Relaxed structures from a DFT study of Hf on Si's site at the 90° Shockley partial in Si (Fd-3m)

They can include metastable forms and reference structures, such as a clean host or a free molecule. Learned potentials proposed many of the starting structures, and made any amorphous part.

The defect in the dipole's cell (HfSi575), relaxed in r2SCAN:
576
Lattice="18.8602 -18.9094 0.0129 21.0645 18.9094 -0.0214 0 0 15.3992" pbc="T T T"
Si 19.633 -16.151 0.014
Si 21.822 -15.348 0.017
Si 15.054 -13.014 0.009
Si 21.735 -12.991 0.013
Si 17.278 -12.213 0.014
Si 23.92 -12.161 0.012
Si 10.545 -9.87 0.016
Si 17.257 -9.845 0.012
Si 23.9 -9.819 0.01
Si 19.484 -9.057 0.012
Si 19.521 -6.697 0.013
Si 26.135 -6.696 0.005
Si 8.26 -5.882 0.009
Si 15.072 -5.899 0.006
Si 21.751 -5.905 0.011
Si 28.349 -5.934 0.028
Si 15.173 -3.533 0.006
Si 21.861 -3.547 0.013
Si 3.677 -2.755 0.016
Si 17.449 -2.76 0.008
Si 24.097 -2.755 0.006
Si 17.747 -0.411 0.016
Si 1.077 0.396 0.02
Si 19.988 0.394 0.002
Si 20.261 2.744 0.011
Si 26.993 2.704 -0.007
Si 33.973 2.668 0.001
Si 7.336 2.79 0.001
Si 13.743 2.89 0.018
Si 29.301 3.449 0.042
Si 22.509 3.543 0.013
Si 36.189 3.525 -0.005
Si 15.953 3.599 0.009
Si 29.344 5.844 0.034
Si 16.016 5.933 0.008
Si 22.616 5.902 0.007
Si 31.6 6.635 0.001
Si 18.226 6.704 0.004
Si 24.859 6.682 0.012
Si 18.25 9.049 0.002
Si 24.891 9.049 0.004
Si 11.643 9.059 -0.011
Si 13.849 9.819 0.021
Si 20.456 9.847 -0.003
Si 27.125 9.835 0.012
Si 13.828 12.151 0.047
Si 20.422 12.203 -0.009
Si 27.102 12.21 -0.001
Si 22.63 12.996 -0.008
Si 22.534 15.354 -0.013
Si 28.407 -3.59 0.05
Si 30.59 -2.755 0.08
Si 3.343 -0.397 0.076
Si 7.627 0.427 0.071
Si 13.35 0.608 0.266
Si 31.331 -0.597 0.954
Si 11.136 0.614 1.257
Si 11.723 -3.425 1.806
Si 33.507 -0.635 1.782
Si 10.576 2.864 1.761
Si 16.309 -16.152 1.929
Si 18.512 -15.349 1.938
Si 18.416 -12.992 1.935
Si 25.022 -12.959 1.923
Si 13.891 -12.262 1.935
Si 20.624 -12.201 1.935
Si 13.89 -9.868 1.928
Si 20.596 -9.845 1.933
Si 27.189 -9.818 1.907
Si 16.131 -9.067 1.939
Si 29.408 -9.097 1.926
Si 9.43 -9.039 1.942
Si 22.805 -9.045 1.936
Si 29.409 -6.777 1.934
Si 16.168 -6.69 1.942
Si 22.837 -6.694 1.936
Si 9.436 -6.635 1.929
Si 18.416 -5.911 1.939
Si 25.052 -5.912 1.929
Si 11.689 -5.824 1.869
Si 25.144 -3.56 1.935
Si 4.833 -3.531 1.944
Si 18.524 -3.548 1.944
Si 33.789 -2.942 1.937
Si 20.776 -2.755 1.936
Si 14.061 -2.704 1.91
Si 21.033 -0.402 1.936
Si 27.61 -0.433 1.927
Si 23.293 0.396 1.907
Si 37.682 0.396 1.878
Si 16.968 2.747 1.937
Si 23.61 2.745 1.934
Si 4.07 2.762 1.932
Si 32.722 3.368 1.927
Si 19.194 3.541 1.937
Si 25.899 3.502 1.938
Si 6.223 3.608 1.904
Si 12.71 3.725 1.922
Si 32.715 5.789 1.921
Si 19.298 5.895 1.929
Si 25.979 5.878 1.933
Si 12.734 6.032 1.93
Si 14.95 6.73 1.932
Si 21.52 6.696 1.93
Si 8.341 6.768 1.862
Si 28.261 9.043 1.94
Si 14.955 9.057 1.938
Si 21.556 9.056 1.925
Si 17.154 9.84 1.924
Si 23.779 9.849 1.926
Si 17.121 12.182 1.917
Si 23.755 12.213 1.92
Si 19.309 12.988 1.915
Si 25.978 13.013 1.923
Si 19.211 15.339 1.902
Si 21.394 16.145 1.907
Si 21.062 18.502 1.905
Si 31.591 -5.976 1.991
Si 31.575 -3.631 2.032
Si 27.36 -2.789 1.967
Si 7.057 -2.704 1.954
Si 14.533 -0.376 2.012
Si 4.474 0.416 1.997
Si 16.753 0.394 1.965
Si 30.373 2.635 2.025
Si 28.238 6.648 1.966
Si 6.788 -0.339 2.106
Si 29.803 0.326 2.406
Si 11.236 -0.343 3.465
Si 34.364 0.357 3.738
Si 9.465 3.681 3.695
Si 26.089 -9.072 3.84
Si 12.776 -9.033 3.845
Si 12.794 -6.633 3.824
Si 10.661 -2.649 3.754
Si 24.301 -0.405 3.849
Si 36.633 -0.415 3.801
Si 1.087 0.403 3.834
Si 26.523 0.367 3.823
Si 33.995 2.711 3.827
Si 13.684 2.778 3.829
Si 36.215 3.537 3.832
Si 9.448 6.006 3.764
Si 18.24 9.03 3.845
Si 24.907 9.067 3.848
Si 20.446 9.836 3.848
Si 20.415 12.193 3.84
Si 27.144 12.262 3.845
Si 22.62 12.988 3.841
Si 22.519 15.345 3.833
Si 18.123 16.139 3.836
Si 19.637 -16.147 3.864
Si 21.825 -15.344 3.868
Si 15.066 -13.008 3.856
Si 21.729 -12.994 3.861
Si 17.289 -12.212 3.86
Si 23.922 -12.196 3.857
Si 10.547 -9.87 3.861
Si 23.889 -9.853 3.856
Si 17.263 -9.848 3.859
Si 19.489 -9.061 3.859
Si 19.524 -6.702 3.859
Si 26.095 -6.745 3.853
Si 28.31 -6.042 3.854
Si 15.057 -5.872 3.865
Si 21.749 -5.907 3.86
Si 8.322 -5.8 3.862
Si 28.334 -3.735 3.869
Si 21.854 -3.551 3.859
Si 34.844 -3.646 3.885
Si 15.132 -3.496 3.872
Si 8.311 -3.385 3.853
Si 3.653 -2.761 3.858
Si 24.08 -2.76 3.857
Si 17.427 -2.747 3.871
Si 3.323 -0.402 3.862
Si 17.721 -0.397 3.932
Si 13.434 0.421 3.905
Si 19.988 0.395 3.892
Si 20.268 2.746 3.863
Si 26.984 2.701 3.89
Si 7.29 2.892 3.856
Si 15.903 3.543 3.857
Si 22.516 3.544 3.857
Si 29.351 5.831 3.911
Si 15.995 5.892 3.853
Si 22.624 5.907 3.854
Si 31.606 6.634 3.852
Si 18.209 6.68 3.852
Si 24.868 6.691 3.852
Si 11.642 6.768 3.851
Si 11.64 9.087 3.856
Si 13.855 9.818 3.861
Si 27.145 9.873 3.854
Si 13.842 12.146 3.878
Si 16.033 12.93 3.862
Si 30.465 -2.861 3.994
Si 29.318 3.432 3.97
Si 7.698 0.602 4.123
Si 29.873 -0.633 4.584
Si 9.903 0.605 5.123
Si 27.682 -0.618 5.587
Si 10.441 2.849 5.628
Si 11.713 -3.434 5.74
Si 33.456 -0.441 5.708
Si 37.731 0.401 5.722
Si 8.353 6.744 5.714
Si 16.301 -16.153 5.786
Si 18.507 -15.355 5.791
Si 18.411 -12.997 5.789
Si 25.018 -12.947 5.796
Si 13.942 -12.205 5.782
Si 20.62 -12.209 5.789
Si 20.587 -9.854 5.787
Si 13.916 -9.829 5.77
Si 27.193 -9.833 5.76
Si 22.795 -9.063 5.782
Si 29.4 -9.072 5.791
Si 9.429 -9.044 5.787
Si 16.152 -9.048 5.782
Si 29.401 -6.75 5.797
Si 16.184 -6.681 5.78
Si 22.818 -6.717 5.786
Si 9.435 -6.643 5.784
Si 31.609 -6.018 5.818
Si 18.43 -5.907 5.784
Si 25.028 -5.949 5.779
Si 11.683 -5.831 5.763
Si 31.591 -3.697 5.846
Si 25.088 -3.615 5.786
Si 4.814 -3.542 5.777
Si 18.539 -3.548 5.785
Si 27.295 -2.906 5.776
Si 20.789 -2.753 5.788
Si 33.717 -2.809 5.769
Si 7.026 -2.706 5.769
Si 14.023 -2.698 5.821
Si 21.071 -0.403 5.805
Si 4.304 0.407 5.821
Si 23.31 0.404 5.795
Si 16.953 2.744 5.788
Si 4.07 2.772 5.782
Si 23.598 2.754 5.789
Si 19.187 3.535 5.783
Si 25.87 3.53 5.789
Si 32.864 3.513 5.783
Si 6.229 3.627 5.8
Si 12.655 3.578 5.755
Si 12.701 5.923 5.762
Si 19.293 5.893 5.779
Si 25.969 5.898 5.783
Si 32.785 5.886 5.772
Si 14.917 6.681 5.773
Si 21.518 6.689 5.777
Si 28.223 6.676 5.801
Si 14.943 9.017 5.775
Si 21.553 9.05 5.773
Si 28.255 9.061 5.782
Si 17.15 9.798 5.774
Si 23.776 9.84 5.772
Si 17.134 12.136 5.769
Si 23.747 12.205 5.766
Si 19.313 12.98 5.766
Si 25.966 13.006 5.765
Si 19.231 15.338 5.759
Si 21.413 16.146 5.764
Si 21.122 18.511 5.751
Si 6.517 -0.372 5.882
Si 16.595 0.402 5.858
Si 30.64 2.689 5.871
Si 14.27 -0.337 5.953
Si 31.28 0.384 6.104
Si 9.81 -0.373 7.309
Si 10.41 -2.68 7.596
Si 26.77 0.338 7.592
Si 34.523 0.364 7.615
Si 9.46 3.672 7.588
Si 9.438 5.994 7.641
Si 19.633 -16.15 7.721
Si 21.822 -15.349 7.721
Si 15.069 -12.998 7.714
Si 21.734 -12.992 7.715
Si 17.291 -12.204 7.717
Si 23.919 -12.164 7.714
Si 10.55 -9.86 7.714
Si 17.263 -9.838 7.713
Si 23.898 -9.822 7.71
Si 12.787 -9.05 7.697
Si 19.489 -9.053 7.713
Si 26.106 -9.043 7.686
Si 12.818 -6.665 7.675
Si 19.524 -6.693 7.715
Si 26.13 -6.703 7.702
Si 8.259 -5.879 7.707
Si 15.075 -5.896 7.707
Si 21.752 -5.903 7.713
Si 28.345 -5.943 7.72
Si 28.393 -3.599 7.724
Si 34.83 -3.647 7.663
Si 8.185 -3.506 7.697
Si 15.175 -3.53 7.708
Si 21.86 -3.543 7.718
Si 3.679 -2.754 7.721
Si 17.452 -2.758 7.712
Si 24.095 -2.752 7.711
Si 17.754 -0.409 7.725
Si 24.455 -0.408 7.669
Si 36.731 -0.415 7.661
Si 1.078 0.397 7.745
Si 19.999 0.393 7.717
Si 20.26 2.744 7.712
Si 27.022 2.701 7.676
Si 34.015 2.702 7.712
Si 7.334 2.789 7.701
Si 13.742 2.89 7.718
Si 29.33 3.449 7.724
Si 22.507 3.543 7.712
Si 36.223 3.546 7.704
Si 15.951 3.601 7.708
Si 29.358 5.846 7.707
Si 16.014 5.936 7.706
Si 22.614 5.903 7.706
Si 31.609 6.649 7.695
Si 11.642 6.735 7.682
Si 18.225 6.702 7.705
Si 24.855 6.684 7.707
Si 18.25 9.046 7.705
Si 11.642 9.057 7.688
Si 24.889 9.052 7.701
Si 13.86 9.787 7.701
Si 20.455 9.847 7.699
Si 27.12 9.849 7.702
Si 13.851 12.108 7.71
Si 20.423 12.202 7.695
Si 27.098 12.219 7.693
Si 16.032 12.925 7.677
Si 22.63 12.997 7.695
Si 22.537 15.355 7.693
Si 18.118 16.13 7.676
Si 30.61 -2.882 7.799
Si 3.344 -0.396 7.788
Si 7.624 0.427 7.77
Si 13.348 0.608 7.966
Si 31.195 -0.637 8.227
Si 11.133 0.613 8.956
Si 33.338 -0.625 9.363
Si 11.722 -3.423 9.506
Si 10.575 2.864 9.46
Si 16.308 -16.155 9.647
Si 18.511 -15.35 9.646
Si 18.416 -12.993 9.64
Si 25.02 -12.961 9.624
Si 13.895 -12.254 9.637
Si 20.625 -12.2 9.638
Si 13.894 -9.862 9.629
Si 20.598 -9.843 9.635
Si 27.185 -9.825 9.608
Si 16.134 -9.063 9.64
Si 29.401 -9.102 9.627
Si 9.431 -9.034 9.639
Si 22.807 -9.042 9.637
Si 29.402 -6.782 9.632
Si 16.172 -6.686 9.644
Si 22.842 -6.691 9.636
Si 9.436 -6.631 9.628
Si 18.421 -5.907 9.642
Si 25.059 -5.908 9.629
Si 11.689 -5.821 9.568
Si 25.154 -3.555 9.634
Si 4.833 -3.532 9.648
Si 18.53 -3.544 9.648
Si 33.772 -2.917 9.602
Si 20.785 -2.751 9.643
Si 14.061 -2.702 9.611
Si 21.078 -0.401 9.641
Si 27.646 -0.434 9.629
Si 23.362 0.39 9.612
Si 37.671 0.391 9.635
Si 23.619 2.744 9.625
Si 4.071 2.76 9.635
Si 16.966 2.752 9.639
Si 32.736 3.389 9.627
Si 19.193 3.541 9.638
Si 25.903 3.501 9.618
Si 6.222 3.606 9.606
Si 12.709 3.726 9.622
Si 32.72 5.805 9.618
Si 19.297 5.895 9.631
Si 25.982 5.88 9.62
Si 12.733 6.032 9.63
Si 14.949 6.73 9.633
Si 21.52 6.696 9.63
Si 28.232 6.673 9.628
Si 8.339 6.763 9.563
Si 14.955 9.056 9.638
Si 21.555 9.056 9.626
Si 28.258 9.06 9.62
Si 17.154 9.838 9.626
Si 23.779 9.848 9.625
Si 17.119 12.18 9.622
Si 23.755 12.213 9.622
Si 19.308 12.986 9.619
Si 25.978 13.012 9.625
Si 19.209 15.337 9.611
Si 21.393 16.143 9.615
Si 21.057 18.5 9.636
Si 31.62 -6.098 9.666
Si 31.635 -3.799 9.664
Si 27.376 -2.786 9.653
Si 7.058 -2.705 9.656
Si 14.533 -0.375 9.712
Si 4.478 0.415 9.704
Si 16.751 0.398 9.666
Si 30.387 2.68 9.704
Si 6.79 -0.339 9.808
Si 29.873 0.357 9.808
Si 11.235 -0.343 11.164
Si 9.466 3.68 11.396
Si 26.096 -9.062 11.54
Si 12.776 -9.029 11.545
Si 12.795 -6.63 11.524
Si 10.661 -2.649 11.454
Si 36.501 -0.429 11.503
Si 34.141 0.278 11.461
Si 1.093 0.403 11.547
Si 33.949 2.664 11.537
Si 13.684 2.779 11.529
Si 36.178 3.51 11.538
Si 9.448 6.004 11.464
Si 31.602 6.641 11.548
Si 24.872 6.688 11.546
Si 18.238 9.031 11.548
Si 24.909 9.064 11.545
Si 20.413 12.192 11.544
Si 27.145 12.257 11.545
Si 22.619 12.985 11.544
Si 22.517 15.342 11.538
Si 18.101 16.142 11.533
Si 19.64 -16.147 11.569
Si 21.826 -15.342 11.57
Si 15.048 -13.027 11.559
Si 21.732 -12.99 11.563
Si 17.275 -12.223 11.562
Si 23.925 -12.191 11.559
Si 10.548 -9.866 11.56
Si 17.26 -9.855 11.56
Si 23.895 -9.846 11.557
Si 19.487 -9.063 11.56
Si 19.529 -6.701 11.56
Si 26.11 -6.729 11.553
Si 28.324 -6.011 11.558
Si 15.057 -5.871 11.565
Si 21.757 -5.901 11.561
Si 8.323 -5.802 11.563
Si 28.358 -3.689 11.568
Si 34.815 -3.625 11.571
Si 15.133 -3.494 11.572
Si 21.873 -3.544 11.562
Si 8.311 -3.387 11.554
Si 30.574 -3.011 11.583
Si 3.652 -2.765 11.562
Si 17.427 -2.745 11.571
Si 24.107 -2.749 11.562
Si 3.327 -0.406 11.569
Si 17.728 -0.396 11.627
Si 24.391 -0.398 11.567
Si 13.432 0.422 11.603
Si 20.001 0.394 11.583
Si 26.649 0.375 11.577
Si 20.273 2.745 11.56
Si 26.981 2.726 11.576
Si 7.292 2.891 11.557
Si 15.901 3.548 11.559
Si 22.522 3.541 11.552
Si 29.27 3.517 11.607
Si 15.993 5.899 11.558
Si 22.627 5.905 11.55
Si 29.333 5.886 11.57
Si 18.208 6.682 11.553
Si 11.641 6.768 11.552
Si 11.637 9.087 11.557
Si 13.858 9.804 11.572
Si 20.444 9.836 11.55
Si 27.148 9.866 11.552
Si 13.844 12.125 11.598
Si 16.021 12.944 11.555
Si 30.457 -0.715 11.796
Si 7.703 0.602 11.823
Si 9.907 0.606 12.825
Si 10.443 2.849 13.329
Si 11.712 -3.435 13.44
Si 27.823 -0.547 13.408
Si 33.065 -0.498 13.441
Si 37.675 0.386 13.395
Si 8.353 6.744 13.414
Si 21.087 18.506 13.439
Si 16.284 -16.165 13.482
Si 18.493 -15.361 13.49
Si 18.406 -13.001 13.489
Si 25.019 -12.946 13.496
Si 13.92 -12.22 13.481
Si 20.617 -12.207 13.488
Si 20.591 -9.85 13.487
Si 13.908 -9.84 13.469
Si 27.192 -9.833 13.46
Si 16.145 -9.055 13.481
Si 22.801 -9.053 13.482
Si 29.396 -9.072 13.491
Si 9.428 -9.047 13.488
Si 29.394 -6.751 13.502
Si 16.182 -6.686 13.479
Si 22.834 -6.703 13.486
Si 9.434 -6.645 13.485
Si 31.596 -6.02 13.535
Si 18.428 -5.91 13.482
Si 25.049 -5.923 13.48
Si 11.682 -5.832 13.463
Si 18.54 -3.551 13.482
Si 25.143 -3.581 13.485
Si 4.817 -3.549 13.477
Si 20.792 -2.753 13.484
Si 27.362 -2.84 13.498
Si 33.702 -2.794 13.467
Si 7.027 -2.708 13.469
Si 14.021 -2.698 13.52
Si 21.078 -0.404 13.495
Si 4.315 0.408 13.519
Si 16.593 0.403 13.55
Si 23.321 0.402 13.484
Si 16.955 2.745 13.486
Si 4.074 2.772 13.481
Si 23.599 2.754 13.487
Si 30.513 2.786 13.484
Si 19.19 3.535 13.481
Si 25.868 3.534 13.489
Si 32.804 3.476 13.48
Si 6.231 3.628 13.5
Si 12.657 3.58 13.455
Si 12.702 5.924 13.462
Si 19.295 5.894 13.478
Si 25.968 5.9 13.483
Si 32.761 5.858 13.472
Si 14.915 6.688 13.484
Si 21.522 6.688 13.476
Si 28.223 6.671 13.504
Si 14.937 9.027 13.495
Si 21.555 9.048 13.472
Si 28.255 9.055 13.486
Si 17.145 9.807 13.473
Si 23.779 9.836 13.472
Si 17.122 12.147 13.465
Si 23.75 12.2 13.466
Si 19.304 12.984 13.466
Si 25.97 12.997 13.467
Si 19.211 15.341 13.458
Si 21.398 16.145 13.461
Si 31.592 -3.7 13.562
Si 6.524 -0.374 13.582
Si 14.269 -0.337 13.649
Hf 30.38 0.234 14.113
Si 9.813 -0.374 15.011
Si 34.397 0.318 15.242
Si 10.41 -2.682 15.296
Si 36.653 -0.412 15.326
Si 26.696 0.344 15.325
Si 9.462 3.674 15.288
Si 9.439 5.996 15.341
Si 12.782 -9.057 15.396
Si 26.108 -9.037 15.386
Si 12.815 -6.67 15.374
Si 34.811 -3.645 15.365
Si 8.186 -3.509 15.397
Si 24.404 -0.408 15.389
Si 11.644 6.737 15.382
Si 16.022 12.932 15.377
Si 18.099 16.138 15.376
